Calculated properties

Task: estimate the HSE06 result for a Si dangling bond (backed by three C) near the interface of Al2O3 on 4H-SiC(0001) (0.8 Å into the 4H-SiC from interface 1, the Si face, (0001), of 4H-SiC against Al2O3, total charge 0, reaction: Si• + H2O → Si-OH + H) (remark: one path at one site in one model; an end point may not be fully relaxed; not checked against measurements).
Answer: energy change from the isolated neutral dangling bond and gaseous H2O to the initial state 0.08 eV

Q: What does HSE06 give for a C dangling bond (three Si back bonds) near the interface of SiO2 with the polar faces of 4H-SiC (0.8 Å into the 4H-SiC from interface 2, the C face, (000-1), of 4H-SiC against SiO2, total charge 0, reaction: C• + H2O → C-OH + H) (remark: one path at one site in one model; the released atom ends up bonded, not free; an end point may not be fully relaxed; the path dips below its start; not checked against measurements)?
A: The energy change from the isolated neutral dangling bond and gaseous H2O to the initial state is -0.09 eV.